First-principles data

Compound	Symmetry	System	Method	Result
Al1 C1 Ta1 Ti1	P$\bar{3}$m1	-	PBEsol	V/N 13.9 A^3/atom
CaF2-type PtIn$_{2}$	-	-	PBE	elastic constant C$_{44}$ 28.83 GPa
Cd6 S1 Se2 Te3	Cm	-2.25% biaxial strain in the (001) plane	revPBE+D3	theoretical smallest direct gap 0.342 eV
As2 Hg1 Na4	R$\bar{3}$m	-	r2SCAN	ρ$_{calc}$ 3.737 g/cm³; average nearest-neighbour interatomic distance 2.775 Å; a-axis length 5.089 Å; length of lattice vector c 26.29 Å; mean radius of the first coordination shell around the arsenic site 2.484 Å